Calculated properties

- CrNi₃ (#47), under biaxial strain of +1% in the (001) plane: PET-OMat-S (machine-learned potential) strain energy E_s 2.816 meV atom⁻¹, direction-averaged in-plane stress σ_ip (positive for tension) 4.122 GPa
- YCoF₅ (#15): DFT (r2SCAN) V/N 15 A^3/atom